PBE run on C1 Hf1 N1 Zr1 (R3m) finished: mean density of states in a window of roughly ±0.4 eV centred on E_F = 0.249 states/eV per atom
PBEsol run on Mo1 Si6 Ta1 W1 (Cm), W_Si⁰ (next to 2 Mo, 5 Si and 3 Ta), 27-atom simulation cell finished: mean density of states in a window of roughly ±0.4 eV centred on E_F = 0.250 states/eV per atom